Simulation summary

Calculations on ikunolite (Bi4S3) (start: r²SCAN) with G0W0 from r2SCAN yield a G0W0 quasiparticle weight at the Fermi level (r2SCAN starting point) of 0.72, a G0W0/r2SCAN relative band narrowing at EF of -6 % and an occupied band width W_occ (G0W0 starting from r²SCAN) of 6.49 eV.
With G0W0 from r2SCAN, we obtain for tetragonal Ge3Ni2Sc (I4/mmm) (start: r²SCAN) a G0W0 quasiparticle weight at the Fermi level (r2SCAN starting point) of 0.67, a G0W0/r2SCAN relative band narrowing at EF of 3 % and an occupied band width W_occ (G0W0 starting from r²SCAN) of 14.03 eV.